## Mo3Nb2Zr (space group No. 123)
DFT-PBEsol results
lowest optical phonon at the zone centre (negative if imaginary): 67.14 cm⁻¹
resistivity from phonons at 300 K (in the basal plane): 9.155 μΩ cm
resistivity from phonons at 300 K (along c): 12.74 μΩ cm
electron-phonon coupling constant λ: 0.514
electrons' mean free path at 300 K: 6.917 nm

## Cd5S2Se3 (space group R3m), +1% biaxial strain in the (0001) plane
DFT-PBEsol results
lowest optical phonon at the zone centre (negative if imaginary): 25.29 cm⁻¹

## Sr4Zn (space group Pm-3m), on the lattice of Sr4Ag
PET-OMat-S (machine-learned potential) results
lowest optical phonon at the zone centre (negative if imaginary): 32.06 cm⁻¹

## PdFe4Ti (space group No. 216), lattice parameters set to ZrFe4Pd values
DFT (r2SCAN) results
remark: doubtful
lowest optical phonon at the zone centre (negative if imaginary): 111.9 cm⁻¹

## Ba2AuP (space group Fm-3m), +0.75% biaxial strain in the (111) plane
DFT-PBEsol results
lowest optical phonon at the zone centre (negative if imaginary): 60.98 cm⁻¹

## Y3O4Br (space group No. 123)
MACE-MPA-0 (machine-learned potential) results
lowest optical phonon at the zone centre (negative if imaginary): -37.27 cm⁻¹

## HfS3 (space group No. 11), strained +1.8% in shear between [100] and [010]
rVV10 results
lowest optical phonon at the zone centre (negative if imaginary): 68.16 cm⁻¹

## Ga2NiRh3 (space group No. 10), lattice parameters set to Rh3PtGa2 values
DFT-PBEsol results
lowest optical phonon at the zone centre (negative if imaginary): 73.85 cm⁻¹